Computed values

- bare β-Si3N4(0001), surface N atom (bonded to 3 Si; 0.4 Å below the adsorbate-free surface's top heavy atom; N-Si 1.73 to 1.93 Å) beside reacted MoF6 (split into F3Mo (on N) and 3 × F (on Si)), coverage 0.67 per nm²: HSE06 ΔSCF on r2SCAN+rVV10 geometries (remark: its lab check passed, but had no case like this; the surface is metastable, as it has a lower form; other products may be lower) core-level N 1s binding energy (from the vacuum level of the adsorbate-free surface, calibrated to one measured line) 402.79 eV, core-level N 1s binding-energy shift (relative to the substrate's own line) 0.14 eV
- aluminum (111) (clean starting surface, added oxygen coverage 1.2 nm⁻²), recoil ejection of AlO from the surface, kick along the outward normal to the group AlO as a whole with ligands that it shared with its neighbours, which has 9 Al-Al and 2 O-Al bonds to the surface and whose Al lies 0.76 Å below the highest atom, 0.83 nm² cell at 0 K, one trajectory after a recoil of 11.1 eV: r2SCAN molecular dynamics force pulling the AlO back (at 65.92 fs) 1.82 eV/Å, force pulling the AlO back (at 79.43 fs) 1.38 eV/Å, force pulling the AlO back (at 97.04 fs) 0.63 eV/Å, force pulling the AlO back (at 114.08 fs) 0.17 eV/Å
- neodymium-doped HfO2 in the polar Pca2_1 phase, Nd on 6.25% of cation sites with compensating V_O on 1.56% of O sites, (111) film at +2% biaxial strain, one quasi-random Hf30Nd2O63 cell, uniform polarization reversal through the tetragonal structure: r2SCAN+rVV10 (remark: this method missed its lab check; the tetragonal structure is no minimum here, so the path may pass by others; real films switch at far lower fields) intrinsic coercive field from the path's steepest slope (forward) 10.4 MV/cm, intrinsic coercive field from the path's steepest slope (backward) 9.0 MV/cm
- alpha-Al2O3, C–Si defect pair (C_O–Si_Al), in its lowest form at each charge: DD-r2SCAN (remark: the supercell may bias an open shell's anisotropy; not checked against measurements) slope of the formation energy with tensile biaxial strain in the (001) plane (charge 0) -83 meV/%, slope of the formation energy with tensile strain under uniaxial stress along [100] (charge 0, minimum over orientations) -44 meV/%, slope of the formation energy with tensile strain under uniaxial stress along [100] (charge 0, maximum over orientations) -22 meV/%
- antipolar orthorhombic (Pbca) Hf0.5Zr0.5O2 with Ho on 12.5% of the cation sites and compensating vacancies on 3.12% of the O sites, stress-free, one quasi-random Hf14Zr14Ho4O62 cell: r²SCAN (remark: not checked against measurements) energy relative to the polar Pca21 phase -0.5 meV per formula unit
- amorphous InGaZnO4 with 6.9 OH per nm², band of the Ga-O stretch of O bonded to Ga and Si (one mode per cell) at the reacting site before the step O-SiH2(NHtBu)* + H2O → O-SiH2(OH)* + tBuNH2 (earlier: SiH2(NHtBu)2 binds at O-H and loses NHtBu as tBuNH2), 1.2 nm² cell: r2SCAN+rVV10 (remark: not checked against measurements; one small patch, and a learned potential made the glass) infrared intensity (per cell, field normal to the surface) 0.9 km/mol
- Si-Si oxidation in the Si(SiH3)(OH)2-SiH3 silicon cluster model by Cl2(aq), 3 further explicit waters, etchant at 1 mol/L, one-step oxidation: DLPNO-CCSD(T)/CBS//B3LYP-D4 plus ωB97M-V/SMD solvation (remark: this method missed its lab check) Gibbs energy barrier at 25 °C (largest rise from the reactants or any minimum reached first) 70.3 kJ/mol, log10 of the Eyring rate per bond in s⁻¹ (25 °C, 1 mol/L of etchant) 0.5
- an O vacancy near the interface of amorphous Y2O3 on amorphous SiO2, 1.3 Å into the amorphous Y2O3 from interface 1, at a site bonded to 4 Y: HSE (remark: one site in one model; the glass itself may hold the carrier; this method missed its lab check) vertical level above valence band of amorphous Y2O3 (charge +1 to 0) 5.09 eV, relaxation energy after the vertical transition (charge +1 to 0) 0.89 eV, vertical level above valence band of amorphous Y2O3 (charge 0 to +1) 3.13 eV, relaxation energy after the vertical transition (charge 0 to +1) 1.07 eV, mass-weighted displacement ΔQ between the charge states (+1/0) 4.2 amu^½ Å
- cubic BN (F-43m) with Zn on 6.25% of the B sites (5.3×10²¹ cm⁻³), periodic array of neutral dopants, at the undoped r2SCAN lattice, no spin-orbit coupling: r²SCAN (remark: not checked against measurements; its carriers are neither clearly free nor bound; the valence band edge is ill-defined) shift on doping of the lowest level into which the valence band edge splits -0.973 eV, spectral weight of the lowest level into which the valence band edge splits 30 %, shift on doping of the second-lowest level into which the valence band edge splits 0.512 eV, spectral weight of the second-lowest level into which the valence band edge splits 61 %
- otherwise clean AlN(10-10) surface, reaction In(CH3)2* + H* → InCH3* + CH4(g) (elimination from an adsorbed fragment; the group's CH3 leaves with the other site's H) at two bonded surface atoms (Al-H and N-In(CH3)2), 1.23 nm² cell: HSE06-D3(BJ)//r2SCAN+rVV10 (remark: its k-points omit Γ, so the gap may be too wide; the surface rearranged as it relaxed) calculated gap of the thin slab with its surface states (before the step) 4.10 eV, highest occupied level of the slab (before the step, relative to vacuum) -6.29 eV, lowest unoccupied level of the slab (before the step, relative to vacuum) -2.19 eV
- amorphous GaF3, reaction Ga* + F* + HCOOH(g) → Ga(HCOO)* + HF(g) at a top Ga atom (originally bonded to 5 F), 1.39 nm² cell: RPBE//r2SCAN+rVV10 (remark: not checked against measurements; one site of one small amorphous model) reaction energy of the ligand's uptake 0.19 eV
- diamond-cubic Ge, Ga–S defect pair (Ga_Ge–S_Ge), at the measured lattice, charge 0, spin 1/2, about C3v symmetry: DD-PBE0 on HSE06 geometries (remark: the cell is far too small for this state; sensitive to the k-mesh) net spin on all the Ga atoms 0.01 electrons, net spin on all the Ge atoms 0.94 electrons, net spin on all the S atoms 0.05 electrons
- gas-phase formation of Hf(PH2)Cl3 and HCl from HfCl4 and PH3 by protonolysis: PBE0-D3(BJ)//ωB97X-D3(BJ) (remark: the same calculation in ωB97M-V missed its lab check on activation energies; the saddle lies below the separated products) activation enthalpy at 298 K (from separated reactants, singlet path) 127.5 kJ/mol
- amorphous GeS2, reaction Ge-S + NH3 → Ge-NH2 + H-S of one molecule with one Ge-S bond, at one 2.14 Å bond picked for a low transition state, with the attacked Ge bonded to 3 S, and the leaving S to 2 Ge at an angle of 100° to the bond: r2SCAN+rVV10 (remark: this method missed its lab check on reaction energies; a learned potential made the glass; the attacked bond doesn't fully break) reaction energy (from the free gas and the empty glass, negative if favourable) -0.67 eV
- gaseous MnBr(CO), name: bromo(carbonyl)manganese: G0W0@ωB97X-D3(BJ)//ωB97X-D3(BJ) (remark: not checked against measurements) binding energy of occupied level 7 (counted from the highest, with levels of like energy grouped) 11.3 eV, binding energy of occupied level 8 (counted from the highest, with levels of like energy grouped) 11.5 eV, binding energy of occupied level 9 (counted from the highest, with levels of like energy grouped) 11.6 eV, binding energy of occupied level 10 (counted from the highest, with levels of like energy grouped) 12.1 eV, binding energy of occupied level 11 (counted from the highest, with levels of like energy grouped) 12.2 eV, binding energy of occupied level 12 (counted from the highest, with levels of like energy grouped) 15.7 eV
- Ge-H cleavage reaction between F⁻(aq) and the GeH2(SiH3)-H cluster model of SiGe, 3 further explicit waters, etchant at 1 mol/L, direct path with no adduct: ωB97M-V/SMD//B3LYP-D4 (remark: this method missed its lab check; ωB97M-V's barriers for Ge and SiGe are far above those from measured etch rates) log10 of the Eyring rate per bond in s⁻¹ (25 °C, 1 mol/L of etchant) -17.0, log10 of the second-order Eyring rate constant per bond in L mol⁻¹ s⁻¹ (25 °C, dilute limit) -17.0
- reaction Hf(NH2)CpCl* → HfCpCl* + NH2* on Hf/N-terminated HfN(100): RPBE//rev-vdW-DF2 activation barrier from the adsorbed reactant 1.03 eV
- CH2CCHCO* on Al/Ru-terminated RuAl(110): RPBE//rev-vdW-DF2 (remark: the same calculation in rev-vdW-DF2 missed its lab check) formation energy (against CH4(g), H2O(g) and H2(g)) 5.96 eV
- a-Ga-Zn-O (cation ratio Ga:Zn = 5:1), Ga atom (bonded to 4 O; 3.37 Å from the defect) at interstitial H (charge +1; as a hydroxyl; nearest metals Ga at 2.3 Å, Ga at 2.4 Å, Ga at 2.5 Å, Ga at 2.6 Å and Ga at 3.4 Å): LAK on r2SCAN geometries (remark: such values missed their lab check; a learned potential made the glass; includes a lasting rearrangement of the glass) quadrupole coupling C_Q of ⁷¹Ga 20.0 MHz
- subsurface interstitial N under the Si-terminated NbSi2(10-12) surface, the most weakly bound atom of an adsorbed layer of 9.8 N atoms/nm² (10 per cell), with the others left on the surface, most stable site 2.15 to 4.3 Å deep: BEEF-vdW on rescaled rev-vdW-DF2 geometries (remark: the same calculation in rev-vdW-DF2 missed its lab check on pure metals; the layer reconstructs the surface, and other reconstructions may be lower) energy relative to N on the surface 1.14 eV
- rock-salt MgO, Au dopant on a Mg site, charge +1, spin 1, about Oh symmetry, nucleus: Mg with 6 O at 2.07 to 2.14 Å, 3.02 Å from the atom with the most spin, mean of 12 alike: HSE (remark: the isotropic part lacks core polarization) isotropic ²⁵Mg hyperfine coupling a 0.47 MHz, axial ²⁵Mg hyperfine coupling b (A∥ = a + 2b) -0.09 MHz
- Os [P63/mmc, No. 194], vacancy-assisted Pd migration, on Os's site, paired with a vacancy of Os: r²SCAN (remark: this method missed its lab check on differences between solutes) activation energy of diffusion with equilibrium vacancies 6.07 eV, activation energy of diffusion at a fixed vacancy concentration 2.80 eV
- Ti2AlN [P63/mmc], Nb migration by the vacancy mechanism, on Al's site, paired with a vacancy of Al: RPBE on r2SCAN geometries (remark: the same calculation in r2SCAN missed its lab check) activation energy of diffusion at a fixed vacancy concentration 0.83 eV
- amorphous In-Ga oxide (In:Ga = 1:1), O atom (bonded to 2 In and 1 Ga; 3.66 Å from the defect) at an O vacancy (charge +2; the missing O was bonded to 1 In and 3 Ga; nearest metals Ga at 2.2 Å, Ga at 2.3 Å, Ga at 2.3 Å, In at 2.7 Å and Ga at 3.0 Å): LAK on r2SCAN geometries (remark: such values missed their lab check; a learned potential made the glass) quadrupole coupling C_Q of ¹⁷O 4.60 MHz
- amorphous In-Zn oxide (In:Zn = 1:1), Zn atom (bonded to 4 O; 3.73 Å from the defect) at an O vacancy (charge +2; the missing O was bonded to 1 In and 2 Zn; nearest metals Zn at 2.1 Å, Zn at 2.1 Å, In at 2.5 Å, In at 3.4 Å and Zn at 3.5 Å): r²SCAN (remark: not checked against measurements; a learned potential made the glass; without the cell's charged background, about 0.2 eV higher per unit of positive charge; with the core hole its sign may differ) initial-state Zn 1s binding-energy shift (relative to its element's mean in the defect-free film) -0.15 eV, initial-state Zn 1s binding-energy shift (relative to the same atom without the defect) -0.09 eV
- BN [F-43m, No. 216], H at an interstitial site, net spin 1 μB at charge 0 and 0 μB at charge -1, in a metastable form at charge 0: DD-r2SCAN (remark: from an extrapolated curve; such barriers missed their lab check, and real ones can be far lower) classical capture barrier from the configuration-coordinate curves (hole capture at charge -1) 1.67 eV
- amorphous phase of In-Ga-Zn-O with 5:1:6 cation stoichiometry, hydroxyl's O at interstitial H (charge -1; with two electrons trapped on metals): HSE06 ΔSCF on r2SCAN geometries (remark: a learned potential made the glass; without the cell's charged background, about 0.2 eV higher per unit of positive charge; most sites may ionize in a larger cell; some sites aren't minima in HSE06; most sites include a lasting rearrangement of the glass; most sites are probably less stable than at charge +1) core-level O 1s binding-energy shift (relative to its element's mean in the defect-free film, mean over the 7 sites where it's bonded to 1 In and 2 Zn) 1.52 eV
- anatase TiO2 supercell of 16 formula units with 1 Ti replaced by In and 1 H added interstitially, lowest arrangement found, stress-free, space group Pm, the ideal anatase cell's axes a ≤ b: LDA (remark: the same calculation in PBEsol on the r2SCAN+rVV10 structure missed its lab check) optical permittivity along a 6.71, optical permittivity along b 6.37, optical permittivity along c 6.04
- reaction Ru(Me-amd)2(CO)2* → Ru(Me-amd)(CO)2* + Me-amd* on Ru(10-15) precovered with 17.7 Si per nm², 1.69 nm² cell, Me-amd: N,N'-dimethylacetamidinate: RPBE//rev-vdW-DF2 (remark: the surface itself rearranges; the layer is metastable; DFT didn't follow the whole path; it binds differently on the clean surface; the clean surface's cell may differ in width) energy of the transition state less that on the clean surface, both relative to the gas 2.19 eV
- MoP [P-6m2], V migration by the vacancy mechanism, on Mo's site, paired with a vacancy of Mo: PBEsol on r2SCAN geometries (remark: the same calculation in r2SCAN missed its lab check) activation energy of diffusion at a fixed vacancy concentration 4.12 eV
- WC [P-6m2, No. 187], Re dopant on a W site: PBEsol on r2SCAN geometries (remark: not checked against measurements) solution energy (against bulk Re and bulk W) 0.14 eV
- Pca21 HfO2 with N replacing 1.56% of the anions and H replacing 1.56% of the anions, stress-free, Hf32O62NH cell, single domain, axis 1 the long one and 3 along the polarization as counted from fluorite: LDA (remark: not checked against measurements) elastic constant C44 93 GPa, elastic constant C55 101 GPa, elastic constant C66 140 GPa